transition-state theory on r2SCAN+rVV10 predicts that the reaction O-[C3H9Si]* + Si2Cl6 → O-Si(SiCl3)Cl2* + [C3H9Si]Cl at a full inhibitor layer of (dimethylamino)trimethylsilane (bound by SiMe3(NMe2) + H* → SiC3H9* + C2H7N; 2.8 per nm²) on amorphous SiO2 with 4.1 OH per nm² (1.45 nm² cell, gas at 10 Pa) (remark: not checked against measurements; an unconfirmed saddle; one patch of a glass that a learned potential made; the slab has a lower form; with estimated vibrations) has an Ea(from adsorbed state, 400 °C) in the Arrhenius rate law of 2.11 eV, a log10(ν / s⁻¹) of the reaction out of the adsorbed state at 400 °C of 11.5, a log10(k/s⁻¹) from the adsorbed state at 400 °C of -4.3, a common logarithm of the rate coefficient for the reverse process (per second) at 400 °C of -0.9 and a log10 of the reactive sticking probability at 400 °C of -18.5.
transition-state theory on ωB97M-V//r2SCAN+rVV10 predicts that the reaction N-H* + Ru(EtCp)2 → N-Ru(EtCp)* + EtCpH (Ru(EtCp)2 = bis(ethylcyclopentadienyl)ruthenium) at a full inhibitor layer of trichloro(propyl)silane (bound by Si(nPr)Cl3 + H* → SiC3H7Cl2* + HCl; 2.6 per nm²), less one molecule per cell, on a-Si3N4 with 4.3 NH2/nm² and 4.3 NH/nm² (1.16 nm² surface unit cell, gas-phase pressure of 10 Pa) (remark: not checked against measurements; its edge-sharing tetrahedra may be unusually reactive; one patch of a glass that a learned potential made; the slab has a lower form; with estimated vibrations) has an Ea(from adsorbed state, 250 °C) in the Arrhenius rate law of 3.80 eV, a log10(k/s⁻¹) from the adsorbed state at 250 °C of -23.7, a common logarithm of the rate coefficient for the reverse process (per second) at 250 °C of 5.2 and a log10 of the reactive sticking probability at 250 °C of -34.5.